First-principles data

| Crystal | System | Theory | Average dynamical charge of Tb, Born (transverse) [e] | Average dynamical charge of Hf, Born (transverse) [e] | Average dynamical charge of Zr, Born (transverse) [e] | Average dynamical charge of O, Born (transverse) [e] |
|---|---|---|---|---|---|---|
| Hf0.5Zr0.5O2:Tb (Pca2₁, 6.25% cation-site substitution, 1.56% of O sites vacant for charge balance) | fully relaxed Hf15Zr15Tb2O63 supercell, one special quasi-random structure | r²SCAN+rVV10 | 4.01 | 5.22 | 5.29 | -2.63 |